DFT results

We ran HSE on YTaBi2O8 [Imm2] (remark: doubtful: it includes the strain energy of another functional's geometry) and found that its energy relative to the Cmmm ordering is -41.49 meV per atom. We ran HSE on O4PtZn2 [Imma, orthorhombic] (Imma-type order, 46% pairs of dissimilar atoms) (remark: doubtful: it includes the strain energy of another functional's geometry) and found that its energy relative to the Cmmm ordering is 226.2 meV per atom. We ran BEEF-vdW on Co6FeMn [Pmmm, orthorhombic] (remark: doubtful: it includes the strain energy of another functional's geometry) and found that its energy relative to the Cmmm ordering is -1.063 meV per atom. When ordered Mg0.25Cd0.75O [Cmmm, orthorhombic] (ordered, space group Immm) is calculated with N12, the energy relative to the Cmmm ordering is -0.052 meV per atom. We ran PET-MAD-S 1.6 (machine-learned potential) on I4Li2Mg [P2/m, monoclinic] and found that its energy relative to the Cmmm ordering is 59.33 meV per atom. We ran HSE on Bi2CaO8Sn [Imm2, orthorhombic] (remark: doubtful: it includes the strain energy of another functional's geometry) and found that its energy relative to the Cmmm ordering is 45.04 meV per atom. We ran MACE-MPA-0 (machine-learned potential) on Hf2TiCrN4 [P2/m] and found that its energy relative to the Cmmm ordering is -3.966 meV per atom. We ran HSE on Ta3Nb3W4Mo4 [Amm2] (Amm2 order with 33% unlike pairs) (remark: doubtful: it includes the strain energy of another functional's geometry) and found that its energy relative to the Cmmm ordering is -0.368 meV per atom. When ordered ScTe0.75Se0.25 [Cmmm, orthorhombic] (Imma-type order, 42% pairs of dissimilar atoms) is calculated with MS-B86bl (remark: doubtful: it includes the strain energy of another functional's geometry), the energy relative to the Cmmm ordering is -0.478 meV per atom.